First-principles data

* HZO (HfZrO4) (Pc, No. 7), Ga–W complex (Ga_Hf–W_Hf), polar orthorhombic phase, Hf and Zr in alternate (001) planes, charge -1, spin 1, about C1 symmetry, nucleus: Zr with 7 O at 2.08 to 2.29 Å, 3.38 Å from the atom with the most spin: r2SCAN on HSE06 geometries (remark: not checked against measurements) quadrupole interaction constant eQV_zz/h for zirconium-91 26.5 MHz
* H/Si(111) (H-capped everywhere but the reacting site), band of the symmetric Si-H stretch of SiH2 bonded to Cl and Si (one mode per cell) at the reacting site after the step SiH2Cl2(g) → SiH2Cl* + Cl* (at two neighbouring top atoms (bare Si and bare Si)), supercell cross-section 1.2 nm²: r2SCAN+rVV10 (remark: the product may have lower forms) harmonic frequency 2206 cm⁻¹, band position with Morse anharmonic correction 2128 cm⁻¹, ν̃_harm with H replaced by ²H 1579 cm⁻¹
* beta-Ga2O3 (C2/m), In on Ga's site next to interstitial Ga, charge +3, on the Ga site with 4 O at 1.84 to 1.87 Å and the Ga site with 6 O at 1.94 to 2.07 Å, atom: O with 3 Ga at 1.90 to 2.06 Å and 1 In at 2.22 Å, 2.2 Å from the defect: HSE06 ΔSCF on r2SCAN geometries (remark: such values missed their lab check) O 1s BE shift referenced to the same crystallographic site in the pristine host 1.53 eV, O 1s BE shift referenced to the mean over O sites in the pristine host 1.63 eV
* alpha-quartz silica, Al–N complex (Al_Si–N_O), ground-state configuration in each charge state: DD-r2SCAN (remark: the supercell may bias an open shell's anisotropy; not checked against measurements) lowest eigenvalue of the elastic dipole tensor in charge state 0 (positive for lattice expansion) 0.4 eV, intermediate eigenvalue of the elastic dipole tensor in charge state 0 (positive for lattice expansion) 2.9 eV, maximum eigenvalue of the elastic dipole tensor Pij for q = 0 (positive = expansive) 6.6 eV
* substitutional Pt on the Ta site 0.6 Å below the N-terminated ε-TaN(10-11) surface: rev-vdW-DF2 vertical offset of Pt above the highest atoms of the clean substrate -0.58 Å, off-centre displacement of the platinum atom 0.64 Å, Pt–N NN distance 2.05 Å, Pt–Ta NN distance 2.54 Å, net Bader charge of Pt -0.14 e, maximum atomic displacement d_max in the host 0.19 Å
* amorphous In-Ga-Zn-O (In:Ga:Zn = 3:1:1), In atom (neighbours O at 2.14, 2.16, 2.20, 2.21, 2.26 and 2.27 Å; nearest metal In at 3.04 Å; 3.78 Å from the defect) at an O vacancy holding one H (charge 0; as H on metal; the missing O was bonded to 3 In; nearest metals In at 2.0 Å, In at 2.1 Å, In at 2.1 Å, Ga at 3.5 Å and In at 3.8 Å): HSE06 on r2SCAN geometries (remark: a learned potential made the glass; it may ionize in a larger cell; this form is never the stable one in HSE06) Ns↑ − Ns↓ in the atom's PAW sphere 0.004 electrons, p component of the local spin magnetization in the PAW sphere 0.001 electrons, atomic d spin population ρd within the PAW radius 0.001 electrons
* gas-phase dissociative ionization e⁻ + Cu(thd)2 → Cu(thd) + thd⁺ (rearranged) + 2 e⁻, thd: 2,2,6,6-tetramethyl-3,5-heptanedionato: B2GP-PLYP-D3(BJ)//ωB97X-D3(BJ) (remark: not checked against measurements) thermochemical threshold at 0 K 8.79 eV
* CuAu-I ordered InGaAs2 (P-4m2, No. 115), substitutional Fe impurity at the Ga site (Fe_Ga), M_tot = 5 μ_B at q = 0, M_tot = 4 μ_B at q = -1: DD-r2SCAN (remark: such values missed their lab check) spectral width of the emission at T = 0 K (h⁺ capture, initial q = -1) 0.10 eV
* one Na adatom on free-standing monolayer 1H-MoS2 with two S vacancies, one per face at the closest possible separation, under 4% biaxial tensile strain: HSE06+rVV10 on r2SCAN+rVV10 geometries (remark: the same calculation in r2SCAN+rVV10 missed its lab check) E_ads at the most favorable site, referenced to the isolated atom, positive for binding 2.91 eV, energy at the most stable site relative to an adatom on the pristine sheet -0.73 eV
* (01-12) GaF3 at the fivefold site, reaction Ga* + 3 F* + 3 H(Me2amd)(g) → Ga vacancy + Ga(Me2amd)3(g) + 3 HF(g) (Me2amd = N,N'-dimethylacetamidinate) at a top Ga atom (originally bonded to 5 F), 2.01 nm^2 surface supercell: HSE06-D3(BJ)//r2SCAN+rVV10 (remark: r2SCAN+rVV10 missed its lab check on which materials etch) net reaction energy per atom removed 4.19 eV
* amorphous In-Ga-O with In:Ga = 1:5, O atom (bonded to 1 In and 2 Ga; 3.97 Å from the defect) at interstitial H (charge -1; as a hydroxyl; nearest metals Ga at 2.6 Å, Ga at 2.7 Å, Ga at 2.8 Å, Ga at 2.9 Å and Ga at 3.0 Å): r2SCAN meta-GGA (remark: such values missed their lab check; a learned potential made the glass; metals trap two of the electrons, and in HSE06 such forms are almost never as stable as charge +1; includes a lasting rearrangement of the glass) electric quadrupole coupling constant C_Q of the O-17 nucleus 6.39 MHz, EFG asymmetry parameter η 0.26
* zinc blende SiGe, substitutional Au impurity at the Si site (Au_Si), ordered alloy, lowest-energy configuration for each charge state: DD-r2SCAN (remark: the spin is unsure; not checked against measurements) V_rel (q = -1, EF = VBM) 5.0 Å^3, charge-state -1 relaxation volume, Fermi level pinned to the conduction band edge 7.7 Å^3, (dE_f/dε_∥)_min over orientations, (001) biaxial strain, tension positive, q = -1, EF = E_VBM -187 meV/%, max. slope of formation energy vs. (001) biaxial tensile strain across orientational variants of the defect, q = -1, EF = VBM 40 meV/%, strain derivative of the defect formation energy for uniaxial stress along [110] (tensile strain positive), charge state -1, EF at the VBM, minimum over defect orientations -90 meV/%, max ∂E_form/∂ε for [110] uniaxial stress, tension positive, maximum taken over orientations, charge state q = -1, εF = VBM 19 meV/%
* rupture of the Si–O linkage of Si(OSiH3)(OH)2-OH (a molecular model of SiO2) on attack by HF together with H3PO4 in water, associative route in 1 M pre-associated etchant with 3 extra explicit solvent waters: ωB97M-V/SMD//B3LYP-D4 (remark: this method missed its lab check) Gibbs free energy change from the separated reactants to the product complex at 25 °C 6.4 kJ mol⁻¹
* BN (F-43m), S on N's site next to interstitial H, charge +1, spin 1/2, about Cs symmetry, nucleus: N with 1 H at 1.03 Å and 3 B at 1.53 to 1.54 Å, 2.37 Å from the atom with the most spin: PBEsol on HSE06 geometries (remark: this charge is never the stable one) isotropic ¹⁴N hfcc 46.4 MHz, dipolar hyperfine coupling T of ¹⁴N (A∥ = A_iso + 2T) 9.36 MHz, ¹⁴N NQCC 0.38 MHz, N↑ − N↓ in the atom's Voronoi cell 0.138 electrons
* AuAl2 (Fm-3m), Sb migration by the vacancy mechanism, on Al's site, paired with a vacancy of Al: PBEsol on r2SCAN geometries (remark: not checked against measurements; activation energies built on it missed their lab check) 3D migration barrier 1.08 eV, maximum saddle-point energy of the dopant-moving jumps, with the lowest dopant–vacancy pair as zero 1.08 eV
* gaseous Mo(MeCp)(NO), name: (methylcyclopentadienyl)(nitrosyl)molybdenum: G0W0@ωB97X-D3(BJ)//ωB97X-D3(BJ) (remark: not checked against measurements; a ground state's spin is unsure) binding energy of occupied level 13, counted from the highest, with levels of like energy grouped 14.0 eV, binding energy of occupied level 14, counted from the highest, with levels of like energy grouped 14.3 eV, binding energy of occupied level 15, counted from the highest, with levels of like energy grouped 14.4 eV, binding energy of occupied level 16, counted from the highest, with levels of like energy grouped 14.5 eV, binding energy of occupied level 17, counted from the highest, with levels of like energy grouped 14.6 eV, binding energy of occupied level 18, counted from the highest, with levels of like energy grouped 14.7 eV
* heavily magnesium-doped 3C-SiC (F-43m, doping concentration 3.0×10²¹ cm⁻³, 6.25% C-site substitution), neutral impurities periodically arranged on sites of 3m symmetry, undoped crystal's r2SCAN cell dimensions, no spin-orbit interaction: HSE06 on r2SCAN geometries (remark: not checked against measurements; another form is close in energy, and other methods may prefer it) doping-induced shift of the lowest VBM-derived level -0.362 eV, spectral weight carried by the lowest component of the split valence band maximum 39 %, doping-induced shift of the second-lowest VBM-derived level -0.273 eV, spectral weight w of the second-lowest-lying state split from the VB edge 24 %, third-lowest valence band edge sublevel shift on doping 1.649 eV, spectral weight of level 3 (third-lowest in energy) of the split valence band edge 15 %
* amorphous In-Ga-Zn oxide (In:Ga:Zn = 1:2:1), O atom (bonded to 1 In, 2 Ga and 1 Zn at 1.92 to 2.18 Å), defect-free, quenched sample 8: r2SCAN with semicore states (remark: such values missed their lab check; a learned potential made the glass) electric quadrupole coupling constant C_Q of the O-17 nucleus -1.26 MHz
* amorphous In-Ga-Zn oxide (In:Ga:Zn = 1:1:2), In atom (neighbours O at 2.09, 2.09, 2.28 and 2.34 Å; nearest metal Zn at 3.00 Å; 1.6 Å from the defect) with the most spin in its sphere at an O vacancy with one H 4.7 Å away (charge 0; as H on metal; the missing O was bonded to 1 In and 2 Zn; the metals nearest to the vacant site are In at 1.6 Å, Zn at 2.2 Å, Zn at 2.4 Å, Zn at 3.1 Å and Ga at 3.4 Å): HSE06 on r2SCAN geometries (remark: not checked against measurements; a learned potential made the glass; it may ionize in a larger cell; this method's Ga and In couplings were 30 to 70% too small in two measured radicals; the isotropic part lacks core polarization; this form is never the stable one in HSE06) isotropic part of the ¹¹⁵In hyperfine tensor 3608 MHz, smallest-magnitude principal value of the ¹¹⁵In hyperfine tensor 3527 MHz, ¹¹⁵In A-tensor principal value (middle by absolute value) 3533 MHz, ¹¹⁵In A-tensor principal value (largest by absolute value) 3765 MHz
* gaseous Ga(O2CH)2, name: bis(formato)gallium: G0W0@ωB97X-D3(BJ)//ωB97X-D3(BJ) (remark: not checked against measurements) binding energy of occupied level 7, counted from the highest, with levels of like energy grouped 14.4 eV, binding energy of occupied level 8, counted from the highest, with levels of like energy grouped 14.9 eV, binding energy of occupied level 9, counted from the highest, with levels of like energy grouped 15.7 eV, binding energy of occupied level 10, counted from the highest, with levels of like energy grouped 16.0 eV, binding energy of occupied level 11, counted from the highest, with levels of like energy grouped 16.4 eV, binding energy of occupied level 12, counted from the highest, with levels of like energy grouped 16.9 eV
* corundum (alumina), Si–Zn complex (Si_Al–Zn_Al), charge +1, spin 1/2, about C1 symmetry, nucleus: O with 3 Al at 1.87 to 1.95 Å and 1 Zn at 1.92 Å, 3.91 Å from the atom with the most spin: r2SCAN on HSE06 geometries quadrupolar coupling constant χ of oxygen-17 -4.05 MHz, N↑ − N↓ in the atom's Voronoi cell 0.162 electrons
* ZnO (P63mc) with Mn on 6.25% of the Zn sites (2.6×10²¹ cm⁻³), periodic array of neutral dopants, at the undoped r2SCAN lattice, no spin-orbit coupling: HSE06 on r2SCAN geometries (remark: not checked against measurements; the valence band edge is ill-defined) mean energy of the majority-spin Mn d level in the valence band relative to the VBM -0.27 eV, bottom of the majority-spin Mn d level in the valence band (above the valence band edge) -0.35 eV, top of the majority-spin manganese d level in the valence band, referenced to the valence band top -0.17 eV, occupancy of the spin-majority Mn-derived d level in the VB 100 %, share on Mn of the majority-spin Mn d level in the valence band 47 %
* silylation channel of the gas-phase NiCl2 + Si2Cl6 reaction leading to Ni(SiCl3)Cl + SiCl4: transition-state theory with Eckart tunneling on PBE0-D3(BJ)//ωB97X-D3(BJ) (remark: not checked against measurements; needs a change of spin, so may be far slower) log10 of the HPL rate coefficient (cm³ molecule⁻¹ s⁻¹) on the triplet PES at 100 °C -24.0, log10 of the HPL rate coefficient (cm³ molecule⁻¹ s⁻¹) on the triplet PES at 200 °C -21.9, log10 of the HPL rate coefficient (cm³ molecule⁻¹ s⁻¹) on the triplet PES at 300 °C -20.5, log10 of the HPL rate coefficient (cm³ molecule⁻¹ s⁻¹) on the triplet PES at 400 °C -19.4
* amorphous In-Zn-O with In:Zn = 2:1, O atom (bonded to 2 In and 2 Zn; 3.13 Å from the defect) at an O vacancy holding two H (charge 0; as two H on metals; the missing O was bonded to 4 In; nearest metals In at 1.9 Å, In at 2.1 Å, In at 2.4 Å, In at 2.6 Å and In at 3.4 Å): r2SCAN meta-GGA (remark: not checked against measurements; a learned potential made the glass; with the core hole its sign may differ) O 1s BE shift (initial state only) vs. mean O BE of the defect-free film -0.34 eV, initial-state ΔBE(O 1s) vs. the same atom without the defect 0.03 eV
* O_C near the interface of SiO2 with the polar (0001) and (000-1) faces of 4H-SiC, 3.6 Å into the 4H-SiC from interface 2, the C face, (000-1), of 4H-SiC against SiO2, at a site bonded to 4 Si, Fermi level at the VBM of 4H-SiC, against O2 molecules and graphite: r2SCAN meta-GGA (remark: one site in one model; not checked against measurements) E_form(q = +2) -3.43 eV, E_form(q = +1) -2.35 eV, E_form(q = 0) -1.48 eV
* zinc-blende GaSb (F-43m), Mn on Ga's site, in its lowest form at each charge: DD-r2SCAN (remark: not checked against measurements) V_rel (q = -1, EF = VBM) 4.2 Å^3, charge-state -1 relaxation volume, Fermi level pinned to the conduction band edge -19.0 Å^3, ∂E^f/∂ε_biax, (001) plane, tensile ε > 0, q = -1, EF = VBM -17 meV/%, strain coefficient of the formation energy for uniaxial stress along [110], tension positive, charge state q = -1, EF = VBM -8 meV/%
* fluorosilicate glass (SiOF) with 7% F (modelled as Si36F8O68), reaction Si-O + HBr → Si-Br + H-O of one molecule with one Si-O bond, at one 1.63 Å bond picked for a low product, with the attacked Si bonded to 4 O, and the leaving O to 2 Si at an angle of 128° to the bond, in the product: r2SCAN+rVV10 (remark: the glass is a bond-switching model) net charge on the attacked Si by Bader partitioning 3.15 e, q_Bader(leaving O) -1.47 e, QTAIM charge of the molecule's Br atom -0.70 e, net atomic charge of the transferred H from Bader analysis 0.66 e
* AlN(10-10), with one NH2 on each top Al and one H on each top N, band of the N-H stretch of weakly hydrogen-bonded NH bonded to three Al (one mode per cell) at the reacting site before the step N-H* + N-Hf(NH2)3* → (N)2Hf(NH2)2* + NH3 (earlier: HfCl4 binds at N-H and loses Cl as HCl, then NH3 replaces the grafted group's Cl with NH2, releasing HCl (three times)), 0.9 nm² cell: r2SCAN+rVV10 harmonic frequency 3375 cm⁻¹, ν̃_harm with H replaced by ²H 2464 cm⁻¹
* Nb2N (P-31m), V migration by the vacancy mechanism, on Nb's site, paired with a vacancy of Nb: RPBE on r2SCAN geometries (remark: not checked against measurements) impurity–vacancy binding energy (positive if attractive) 0.13 eV
* copper (Cu) (Fm-3m, No. 225), Bi solute atom at the (111) surface, unreconstructed vicinal (332) surface, close-packed B-type steps (triangular microfacet), terrace width 11.7 Å, one Bi per 7.6 Å of step length, relative to Bi substituting for a surface Cu atom at the terrace center: RPBE on rescaled PBEsol geometries (remark: not checked against measurements; sensitive to the k-mesh) substitutional site energy at a step-edge Cu position -0.41 eV, E_site (solute replacing top-layer Cu at the step foot) 1.29 eV, site energy E_site as an adatom attached to the step edge (bulk reference for the extra host Cu atom) -0.23 eV, site energy as a terrace adatom (extra Cu atom referenced to the bulk) 0.27 eV
* indium phosphide (InP) (F-43m, No. 216), nitrogen on the phosphorus sublattice at the In-core 30° Shockley partial dislocation, Burgers vector 1/6⟨112⟩, line along ⟨110⟩, glide plane (111), core structure: glide set, with its core atoms paired along the line, one defect per 16.7 Å of line: r2SCAN meta-GGA dNN(N) at the dislocation core, q = 0 2.19 Å, Löwdin atomic charge of N at the dislocation core (defect charge state 0) -0.82 e, distance from the dislocation core center to the most stable site, q = 0 3.3 Å, excess Voronoi cell volume in the defect-free core at its preferred segregation site (charge state 0) -0.6 %
* the reaction SiCl4* → SiCl3* + Cl* on Mo(111): harmonic transition-state theory on r2SCAN+rVV10//rev-vdW-DF2 (remark: the same calculation in rev-vdW-DF2 missed its lab check on barriers; it probably has a faster way to split; no saddle, as the path falls straight to the products; a reactant or product has no intact minimum; further bonds break past the saddle) log10(k_rev/s⁻¹) at 300 °C, per site at unit coverages -16.8